DFT results

clean InN(0001) 2x2, In adatom model, reaction SiH4(g) → SiH3* + H* (dissociative adsorption; SiH3 goes to the In adatom and H to the In rest atom) at an adatom and the nearest rest atom (bare In and bare In), surface supercell of 1.30 nm² by r2SCAN+rVV10 (remark: not checked against measurements; other bonds change too) -> reaction energy relative to the separated reactants -0.72 eV
Al(N(CH$_{3}$)$_{2}$)F$_{2}$* → Al(N(CH$_{3}$)$_{2}$)F* + F* on the Al/Co-terminated CoAl(110) surface by optB88-vdW//rev-vdW-DF2 (remark: this method puts whole depositions too far uphill) -> ΔE$_{r}$ (each adsorbed species calculated separately) 0.68 eV
hydrogenated amorphous silicon nitride (a-SiN:H, 20 at.% H, Si$_{44}$N$_{62}$H$_{26}$ supercell), reaction Si-H + HF → Si-F + H2 of one molecule with one Si-H bond, lowest value found among bonds of this type by r2SCAN+rVV10 (remark: this method missed its lab check on reaction energies; the glass is a bond-switching model) -> reaction energy E$_{rxn}$ (w.r.t. the isolated molecule and bare glass, by-product outgassed, negative if downhill) -1.69 eV
Si(110) surface with each topmost Si atom capped by one hydrogen atom, reaction Si-H* + SiHCl3 → Si-Cl* + SiH2Cl2, supercell area of 1.25 nm² by rev-vdW-DF2//r2SCAN+rVV10 (remark: not checked against measurements) -> adsorbed-product state energy with respect to the isolated reactants -0.30 eV, E(separated products) − E(separated reactants) -0.01 eV, product desorption energy 0.28 eV
amorphous TiO2 with 4.1 OH per nm², reaction RuCp2 → Ru(C5H5)* + C5H5* (RuCp2 = bis(cyclopentadienyl)ruthenium), 1.46 nm² cell by optB88-vdW//r2SCAN+rVV10 (remark: not checked against measurements; one patch of a glass that a learned potential made; the product is barely a minimum) -> adsorbed-product state energy with respect to the isolated reactants 1.08 eV
dissociation of adsorbed AlH(CH$_{3}$)$_{2}$Br into adsorbed Al(CH$_{3}$)$_{2}$Br and H on the Al/Sc-terminated Al$_{3}$Sc(111) surface by r2SCAN+rVV10//rev-vdW-DF2 (remark: this method puts whole depositions too far uphill) -> ΔE$_{r}$ (each adsorbed species calculated separately) -0.28 eV
surface decomposition of CH$_{3}$I* to CH$_{3}$* + I* on the Si termination of CoSi$_{2}$(111) by r2SCAN+rVV10//rev-vdW-DF2 (remark: not checked against measurements) -> ΔE$_{r}$ (each adsorbed species calculated separately) -1.61 eV
amorphous Si3N4 with 4.3 NH2 and 4.3 NH per nm², reaction [C4H10N]H* + RuO4 → [C4H10N]ORuO2(OH)* at a full inhibitor layer of butylamine (bound by BuNH2 → C4H11N*; 1.7 per nm²), less one molecule per cell,, 1.16 nm² cell by HSE06-D3(BJ)//r2SCAN+rVV10 (remark: not checked against measurements; its edge-sharing tetrahedra may be unusually reactive; one patch of a glass that a learned potential made; the slab has a lower form) -> adsorbed-product state energy with respect to the isolated reactants -2.90 eV